r2SCAN+D3(BJ) run on SSeZr (space group Cmc21) finished: a-axis length = 3.729 Å, b-axis lattice constant = 6.457 Å, cell length c = 12.17 Å, crystal density = 4.583 g/cc, mean distance to the closest neighbouring atom = 2.604 Å, average nearest-neighbor distance around Zr (CN = 6) = 2.626 Å
r2SCAN meta-GGA run on TaWCN (space group P-6m2) finished: density of states within about 0.2 eV of the Fermi energy = 0.152 states/eV per atom
r2SCAN meta-GGA run on C5Hf3Ta2 (space group C2/m), neutral vacant Hf site (site 1 of 2), 30-atom supercell, referenced to the pure elements finished: energy of formation = 6.36 eV
r2SCAN meta-GGA run on P2Se6Sn3 (space group P-3) finished: average volume per atom = 27.6 Å³ per atom
HSE06 hybrid DFT run on Hf3N4Ti (space group P4/mmm) finished: density of states within about 0.4 eV of the Fermi energy = 0.305 states/eV per atom
HSE06 hybrid DFT run on IrO6PoRb(11-20) slab (space group P312), 5.5 Å thick film (remark: doubtful: the cell may not be fully relaxed) finished: surface formation energy = 0.25 J m⁻²
DFT (PBEsol) run on Br3CsIn(10-10) slab (space group R-3), 7.0 Å thick film finished: VBM depth below vacuum = 4.98 eV
rMS-RPBEl run on La2Pd4Pt2Ga (space group C2/m) (remark: doubtful: it includes the strain energy of another functional's geometry) finished: mixing energy relative to La2Pt6Ga and La2Pd6Ga in the C2/m structure = -12.65 meV atom⁻¹
r2SCAN meta-GGA run on Co3Ni2RuSi4 (space group P2/m) finished: average nearest-neighbor distance around Co (CN = 10) = 2.407 Å, average nearest-neighbor distance around Ru (CN = 10) = 2.475 Å
vdW-DF3-opt2 run on OZr2 (space group P42/mnm) finished: density of states within about 0.2 eV of the Fermi energy = 0.525 states/eV per atom
DFT (PBEsol) run on AsAuTe(100) slab (space group C2/m), 11.5 Å thick film (remark: doubtful) finished: E_vac − E_F = 4.50 eV
r2SCAN+D4 run on LiLuS2 (space group R-3m), P replacing S, substituted fraction x = 1/14 finished: computed widest gap in the density of states around E_F = 1.349 eV, computed energy gap between occupied and unoccupied states = 0.281 eV